Simulation summary

Y3Ni2Si4 (space group C2/m)
functional: r²SCAN
bulk resistivity times mean free path along the axis where the product is largest: 38.8 ×10⁻¹⁶ Ω m²

LuNpO4 (space group R-3m)
functional: r²SCAN
electron DOS effective mass: 5.4 m₀
300 K effective density of conduction-band states NC: 3.2e+20 per cm³
separation between the lowest conduction band and the next one of the same spin: 0.06 eV
energy offset to the CBM of the other spin channel: 0.58 eV
hole effective mass mp*: 2.1 m₀
DOS effective mass m*_DOS (holes): 1.4 m₀

SrCaGaSn (space group No. 38)
functional: r²SCAN
ħω_p (intraband, unscreened): 2.34 eV
unscreened plasma energy (minimum over polarisation directions): 1.06 eV
lowest-energy plasmon: 11.48 eV
onset of interband transitions: 0.40 eV
solar absorptance at zero transmittance: 55 %
visible light transmittance of a 10 nm film: 28 %

VNiPt4 (space group Cmmm)
functional: r²SCAN
reflectivity (450 nm): 73 %
reflectivity (550 nm): 72 %
reflectivity (633 nm): 72 %
reflectivity (650 nm): 72 %

FeNiRh (space group No. 44)
functional: r²SCAN
average net Bader charge per Fe atom: 0.60 e
average net Bader charge per Ni atom: -0.09 e
average net Bader charge per Rh atom: -0.51 e

K3Y3PuS8 (space group R-3m)
functional: r2SCAN+rVV10 shifted to the HSE06 gap
ordinary refractive index at 589 nm: 2.41
refractive index nc at 589 nm: 2.10

RbZnScF6 (space group No. 74)
functional: r2SCAN shifted to the HSE06 gap
refractive index at 589 nm for light polarized along a: 1.45
b-axis refractive index at 589 nm: 1.43
refractive index nc at 589 nm: 1.44

LiAlP4O12 (space group Pbcn)
functional: r²SCAN
heat of formation: -2.53 eV per atom

scheelite-type NaIO4
functional: r2SCAN+SOC
spin splitting ΔEVB: 0.00 meV
valence-band spin-splitting constant: 0.00 eV Å
spin-orbit-induced spin splitting in the conduction band: 0.00 meV
k-linear conduction-band spin-splitting coefficient: 0.00 eV Å

Rb2KMnF6 (space group No. 87)
functional: r2SCAN+U
calculated energy gap: 1.85 eV

C9H4CoN2O4 (space group P21/c)
functional: HSE
calculated smallest direct gap: 4.21 eV

Na4MnSbO6 (space group No. 1)
functional: r2SCAN+U
NN Sb–O separation: 1.96 Å
NN Mn–O separation: 1.97 Å
NN Na–O separation: 2.23 Å

KCdBe2F8 (space group C2/m)
functional: r²SCAN
μ0M: 0.078 T

Fe6IrGe (space group No. 166)
functional: r²SCAN
Ge 4p electron count per atom (filled states): 3.4
Ge 4p-band center vs. EF (occupied states): -4.62 eV

A-site-ordered perovskite LaMn3Cr4O12
functional: r2SCAN+U
electron effective mass m*: 17.00 m₀

ordered ZrBr1.5Cl1.5 (space group No. 189)
functional: r2SCAN+rVV10
EFG tensor eigenvalue Vzz for Zr: -13.1 ×10²¹ V/m²
electric field gradient asymmetry η at the zirconium nucleus: 0.00
unsigned quadrupole coupling constant (QCC) of Zr: 55.9 MHz
maximum zirconium nuclear quadrupole resonance (NQR) frequency: 16.8 MHz
EFG tensor eigenvalue Vzz for Br: -11.0 ×10²¹ V/m²
electric field gradient asymmetry η at the bromine nucleus: 0.53

ordered Ni3Ga0.5Al0.5 (space group No. 123)
functional: r²SCAN
μ0M: 0.24 T
spin polarization ratio at the Fermi level: -59 %

C4H9Li2MoNO9 (space group C2/m)
functional: r2SCAN+U+rVV10
E above hull: 104 meV atom⁻¹
density: 2.34 g/cm^3

CsAmPS4 (space group No. 11)
functional: r2SCAN+rVV10 shifted to the HSE06 gap
n(0): 2.30
ε_inf: 5.30
index of refraction n for 589 nm light: 2.60
birefringence in the long-wavelength limit: 0.153
birefringence at a wavelength of 589 nm: 0.356
direct absorption edge (α = 1 μm⁻¹): 1.66 eV

Pt9InGa2 (space group No. 123)
functional: r²SCAN
total DOS at the Fermi energy calculated with SOC: 0.64 per eV per atom

Pb2Cu(AsO4)2 (space group C2/m)
functional: r2SCAN shifted to the HSE06 gap
n(0): 1.87
ε_inf: 3.50
index of refraction n for 589 nm light: 1.91
birefringence in the long-wavelength limit: 0.057
birefringence at a wavelength of 589 nm: 0.077
reciprocal dispersive power: 32

Na2(SH)I (space group P21/m)
functional: r²SCAN
NN H–S separation: 1.35 Å
NN Na–S separation: 2.88 Å
NN Na–I separation: 3.23 Å

Na2InMoF8 (space group No. 65)
functional: r2SCAN+U
m(Mo): 1.70 Bohr magnetons

Ni4Pd4Cu5 (space group No. 87)
functional: r²SCAN
unscreened plasma frequency: 4.30 eV
square root of the mean-square Fermi velocity: 3.51 ×10⁵ m/s
product of electrical resistivity ρ and carrier mean free path λ: 13.9 ×10⁻¹⁶ Ω m²
ħω_p,min: 4.29 eV
maximum Drude plasma frequency: 4.31 eV
resistivity scaling figure of merit ρλ for the best axis: 12.5 ×10⁻¹⁶ Ω m²

NbFe4Sn (space group No. 216)
functional: r²SCAN
net magnetic moment μ: 1.50 μB/atom

Ta2PdSe4S2 (space group No. 12)
functional: r2SCAN+rVV10
ħω_p (intraband, unscreened): 1.74 eV
unscreened plasma energy (minimum over polarisation directions): 0.26 eV
lowest-energy plasmon: 20.84 eV
solar absorptance at zero transmittance: 64 %
visible light transmittance of a 10 nm film: 41 %
spectral width of the hyperbolic regime: 0.35 eV

SrAu4As2 (space group No. 136)
functional: r²SCAN
ε1 at 633 nm: 1.3
absorptive part ε2 of the complex permittivity for 633 nm light: 18

BaBr2·2H2O (space group No. 15)
functional: r2SCAN shifted to the HSE06 gap
n(0): 1.75
ε_inf: 3.05
index of refraction n for 589 nm light: 1.77
birefringence in the long-wavelength limit: 0.032
birefringence at a wavelength of 589 nm: 0.032
reciprocal dispersive power: 38
measured: refractive index 1.7266 (monoclinic, anisotropic crystal)

Cu2CoF9 (space group No. 12)
functional: r2SCAN+U
E above hull: 36 meV atom⁻¹
density: 3.75 g/cm^3

Rb2ZnCl2F2 (space group I4/mmm)
functional: r²SCAN
mn* parallel to the (001) plane: 0.60 m₀
electron effective mass along c: 0.38 m₀

SrZrO3 (space group No. 74)
functional: r2SCAN shifted to the HSE06 gap
refractive index at 589 nm for light polarized along a: 2.01
b-axis refractive index at 589 nm: 2.02
refractive index nc at 589 nm: 2.03

BiSb3Te6 (space group No. 11)
functional: r2SCAN shifted to the HSE06 gap+SOC
n(0): 5.24
ε_inf: 27.5
index of refraction n for 589 nm light: 4.74
birefringence in the long-wavelength limit: 1.203
birefringence at a wavelength of 589 nm: 0.340
direct absorption edge (α = 1 μm⁻¹): 0.44 eV